Simulation summary

transition-state theory on rev-vdW-DF2//r2SCAN+rVV10 gives the reaction O-H* + Ru(tmm)(CO)3 → O-Ru(CO)3(tmm·H)* (Ru(tmm)(CO)3 = tricarbonyl(trimethylenemethane)ruthenium) at a full inhibitor layer of butanethiol (bound by BuSH + OH* → C4H9S* + H2O; 2.7 per nm²) on a-TiO₂ with an OH site density of 4.1 sites/nm² (1.46 nm² supercell, gas pressure 10 Pa) (remark: not checked against measurements; a higher saddle may lie on the way; a surface atom is drawn up, over an unknown barrier; an unconfirmed saddle; one patch of a glass that a learned potential made; with estimated vibrations) a log10 of the rate constant from the adsorbed state in s⁻¹ at 250 °C of -2.6.
transition-state theory on rev-vdW-DF2//r2SCAN+rVV10 predicts that the reaction MoO2Br2 → MoO2Br* + Br* at a full inhibitor layer of bis(dimethylamino)dimethylsilane (bound by SiMe2(NMe2)2 + H* → SiC4H12N* + C2H7N; 1.8 per nm²), less one molecule per cell, on a-Al₂O₃ with an OH site density of 7.2 sites/nm² (1.11 nm² supercell, gas pressure 10 Pa) (remark: not checked against measurements; one patch of a glass that a learned potential made; the slab has a lower form; with estimated vibrations) has a log10 of the rate constant from the adsorbed state in s⁻¹ at 400 °C of 3.0.
transition-state theory on rev-vdW-DF2//r2SCAN+rVV10 predicts that the reaction Ru(EtCp)(dmpd) → Ru(EtCp)* + dmpd* (Ru(EtCp)(dmpd) = (2,4-dimethylpentadienyl)(ethylcyclopentadienyl)ruthenium) at a full inhibitor layer of acetic acid (bound by AcOH → C2H3O2* + ½ H2; 5.6 per nm²) on clean TiN(100) surface (1.78 nm² supercell, gas pressure 10 Pa) (remark: not checked against measurements; from a constrained structure, not a true saddle; its electronic state is in doubt; with estimated vibrations) has a log10 of the rate constant from the adsorbed state in s⁻¹ at 250 °C of -58.0.
transition-state theory on ωB97M-V//r2SCAN+rVV10 gives the reaction O-H* + Mo(C6H6)2 → O-Mo(C6H6)(C6H6·H)* at a full inhibitor layer of bis(dimethylamino)dimethylsilane (bound by SiMe2(NMe2)2 + H* → SiC4H12N* + C2H7N; 2.1 per nm²) on a-SiO₂ with an OH site density of 4.1 sites/nm² (1.45 nm² supercell, gas pressure 10 Pa) (remark: not checked against measurements; one patch of a glass that a learned potential made; the slab has a lower form; with estimated vibrations) a log10 of the rate constant from the adsorbed state in s⁻¹ at 250 °C of -13.1.
transition-state theory on ωB97M-V//r2SCAN+rVV10 predicts that the reaction Mo(NMe2)4 → MoC8H24N4* (in which the surface's N-Si bond parts; Mo(NMe2)4 = tetrakis(dimethylamido)molybdenum) on amorphous Si₃N₄ with surface densities of 4.3 NH₂ and 4.3 NH per nm² (1.16 nm² supercell, gas pressure 10 Pa) (remark: r2SCAN+rVV10 missed its lab check on sticking probabilities; a structure isn't fully relaxed; its edge-sharing tetrahedra may be unusually reactive; one patch of a glass that a learned potential made; the adsorbed and transition states count from slightly different forms of the surface; the slab has a lower form; with estimated vibrations) has a log10 of the rate constant from the adsorbed state in s⁻¹ at 250 °C of -1.5.
transition-state theory on rev-vdW-DF2//r2SCAN+rVV10 predicts that the reaction [C2H2N3]H* + Ru(EtCp)2 → [C2H2N3]Ru(EtCp)* + EtCpH (Ru(EtCp)2 = bis(ethylcyclopentadienyl)ruthenium) at a full inhibitor layer of 1,2,4-triazole (bound by triazole → C2H3N3*; 3.8 per nm²), less one molecule per cell, on bare ruthenium(0001) (1.57 nm² supercell, gas pressure 10 Pa) (remark: not checked against measurements; an unconfirmed saddle; with estimated vibrations) has a log10 of the rate constant from the adsorbed state in s⁻¹ at 250 °C of -8.2.
transition-state theory on rev-vdW-DF2//r2SCAN+rVV10 gives the reaction O-H* + HfCp(NMe2)3 → O-Hf(C5H5)(NMe2)2* + HNMe2 (HfCp(NMe2)3 = (cyclopentadienyl)tris(dimethylamido)hafnium) on a-HfO₂ with an OH site density of 6.7 sites/nm² (1.19 nm² supercell, gas pressure 10 Pa) (remark: this method missed its lab check on sticking probabilities; a lower path may exist; includes a rearrangement of the surface; one patch of a glass that a learned potential made) a log10 of the rate constant from the adsorbed state in s⁻¹ at 250 °C of 12.9.
transition-state theory on rev-vdW-DF2//r2SCAN+rVV10 gives the reaction [CH3O3S]* + HfCl4 → Cl* + [CH3O3S]HfCl3* at a full inhibitor layer of methanesulfonic acid (bound by MeSO3H → CH3SO3* + ½ H2; 6.1 per nm²), less one molecule per cell, on bare tungsten(110) (1.48 nm² supercell, gas pressure 10 Pa) (remark: not checked against measurements; an unconfirmed saddle; with estimated vibrations) a log10 of the rate constant from the adsorbed state in s⁻¹ at 250 °C of 5.0.
transition-state theory on ωB97M-V//r2SCAN+rVV10 gives the reaction MoCp2H2 → MoH(C5H5)2* + H* (MoCp2H2 = bis(cyclopentadienyl)dihydridomolybdenum) on hydroxylated monoclinic ZrO₂(-111) with 4.5 bridging OH nm⁻² (1.33 nm² supercell, gas pressure 10 Pa) (remark: r2SCAN+rVV10 missed its lab check on sticking probabilities; includes a rearrangement of the surface; with estimated vibrations) a log10 of the rate constant from the adsorbed state in s⁻¹ at 250 °C of -11.6.